Calculations on Sr5InS6 [C2/m] with r2SCAN+rVV10 shifted to the HSE06 gap yield a refractive index (589 nm, 38° from c) of 2.40, an index of refraction at 589 nm along a principal axis tilted 19° from a of 2.43 and a refractive index nb at 589 nm of 2.47.

Calculations on Pb2RhF8 [P-1] with r2SCAN shifted to the HSE06 gap yield a n (λ = 589 nm, E nearly ⊥ bc) of 1.58, a refractive index (589 nm, 29° from c) of 1.86 and a refractive index n at 47° from [010] (λ = 589 nm) of 1.89.

With r2SCAN+U shifted to the HSE06 gap, we obtain for Bi2NiGeO6 [R3] a refractive index at 589 nm (E ⊥ c) of 2.42 and a c-axis refractive index at 589 nm of 2.37.

Calculations on RbAgNdCl5 [C2/c] with r2SCAN+rVV10 shifted to the HSE06 gap yield a refractive index (589 nm, 30° from c) of 1.72, an index of refraction at 589 nm along a principal axis tilted 47° from a of 1.75 and a refractive index nb at 589 nm of 1.76.

Calculations on KHgMnBr5 [C2/c] with r2SCAN+U+rVV10 shifted to the HSE06 gap yield a n (λ = 589 nm, E nearly ⊥ bc) of 2.00, a refractive index nb at 589 nm of 2.03 and a refractive index (589 nm, 5° from c) of 2.13.

With r2SCAN+U shifted to the HSE06 gap, we obtain for NaAg2NiCl6 [P1] a refractive index (589 nm, 56° from c) of 1.43, an index of refraction at 589 nm along a principal axis tilted 35° from a of 1.91 and a refractive index n at 14° from [010] (λ = 589 nm) of 2.03.

With r2SCAN shifted to the HSE06 gap, we obtain for Ag2CdSiSe2S2 [C2] a refractive index nb at 589 nm of 2.68, a refractive index (589 nm, 21° from c) of 2.68 and an index of refraction at 589 nm along a principal axis tilted 46° from a of 2.76.

Calculations on CsPb(CO3)F [P-6m2] with r2SCAN shifted to the HSE06 gap yield a refractive index at 589 nm (E ⊥ c) of 1.87 and a c-axis refractive index at 589 nm of 1.74.

With r2SCAN+U shifted to the HSE06 gap, we obtain for CsBe2MoF8 [R-3] a refractive index at 589 nm (E ⊥ c) of 1.47 and a c-axis refractive index at 589 nm of 1.48.

Calculations on BaFe(PO4)F2 [P21/c] with r2SCAN+U shifted to the HSE06 gap yield a refractive index (589 nm, 56° from c) of 1.72, a refractive index nb at 589 nm of 1.76 and an index of refraction at 589 nm along a principal axis tilted 28° from a of 1.82.

With r2SCAN+rVV10 shifted to the HSE06 gap, we obtain for Ag2TcBr4F2 [P-1] a refractive index n at 52° from [010] (λ = 589 nm) of 2.14, a refractive index (589 nm, 45° from c) of 2.52 and an index of refraction at 589 nm along a principal axis tilted 45° from a of 2.54.

Calculations on AlCrNbO6 [P42nm] with r2SCAN+U shifted to the HSE06 gap yield a refractive index at 589 nm (E ⊥ c) of 2.79 and a c-axis refractive index at 589 nm of 3.09.

With r2SCAN+rVV10 shifted to the HSE06 gap, we obtain for CuInGa4Se8 [P-42m] a refractive index at 589 nm (E ⊥ c) of 2.96 and a c-axis refractive index at 589 nm of 3.12.

Calculations on Sr2HgSbP [Cmc21] with r2SCAN shifted to the HSE06 gap with spin–orbit coupling yield a n (E ∥ a, λ = 589 nm) of 4.02, a refractive index nb at 589 nm of 3.56 and a c-axis refractive index at 589 nm of 3.99.

Calculations on C4H14F2N2O10P2U2 [P-1] with r2SCAN+rVV10 shifted to the HSE06 gap yield a refractive index (589 nm, 36° from c) of 1.67, a refractive index n at 14° from [010] (λ = 589 nm) of 1.68 and an index of refraction at 589 nm along a principal axis tilted 6° from a of 1.76.

With r2SCAN+rVV10 shifted to the HSE06 gap, we obtain for C8H13ClN2O4Pd [P21/m] a refractive index (589 nm, 46° from c) of 1.57, a refractive index nb at 589 nm of 1.70 and an index of refraction at 589 nm along a principal axis tilted 39° from a of 1.76.

With r2SCAN+U shifted to the HSE06 gap, we obtain for VAs2O7 [P21] a refractive index (589 nm, 41° from c) of 1.88, a refractive index nb at 589 nm of 1.95 and an index of refraction at 589 nm along a principal axis tilted 24° from a of 1.97.

Calculations on TlAsTe2 [R3m] with r2SCAN+rVV10 shifted to the HSE06 gap yield a refractive index at 589 nm (E ⊥ c) of 6.76 and a c-axis refractive index at 589 nm of 5.66.

Calculations on Rb3Li2PdF9 [P-3m1] with r2SCAN shifted to the HSE06 gap yield a refractive index at 589 nm (E ⊥ c) of 1.58 and a c-axis refractive index at 589 nm of 1.60.

Calculations on PbBiF7 [P21] with r2SCAN shifted to the HSE06 gap yield a refractive index nb at 589 nm of 1.74, an index of refraction at 589 nm along a principal axis tilted 30° from a of 1.75 and a refractive index (589 nm, 41° from c) of 1.78.

With r2SCAN shifted to the HSE06 gap, we obtain for Zr3Pd4Bi4 [I-42m] a refractive index at 589 nm (E ⊥ c) of 5.40 and a c-axis refractive index at 589 nm of 4.25.

Calculations on MgZrNi2Bi2 [I-42d] with r2SCAN shifted to the HSE06 gap with spin–orbit coupling yield a refractive index at 589 nm (E ⊥ c) of 4.53 and a c-axis refractive index at 589 nm of 4.29.

Calculations on RaBeH4 [Ama2] with r2SCAN shifted to the HSE06 gap yield a n (E ∥ a, λ = 589 nm) of 1.87, a refractive index nb at 589 nm of 1.84 and a c-axis refractive index at 589 nm of 1.85.

Calculations on ReAlGe [I4mm] with r2SCAN shifted to the HSE06 gap with spin–orbit coupling yield a refractive index at 589 nm (E ⊥ c) of 4.39 and a c-axis refractive index at 589 nm of 5.20.